When a Si vacancy with added 2 H near the interface of pseudomorphic Si0.5Ge0.5 on Si(001) (3.4 Å into the Si from interface 1) is calculated with DFT (r2SCAN) (remark: one site in one model; not checked against measurements), the binding energy (positive if bound) relative to 2 separate atoms of interstitial H 6.8 Å into the Si (Fermi level at the VBM of Si0.5Ge0.5) is 4.60 eV, the binding energy (positive if bound) relative to 2 separate atoms of interstitial H 6.8 Å into the Si (Fermi level at mid-gap of Si0.5Ge0.5) is 4.25 eV and the binding energy (positive if bound) relative to 2 separate atoms of interstitial H 6.8 Å into the Si (Fermi level at the CBM of Si0.5Ge0.5) is 3.63 eV.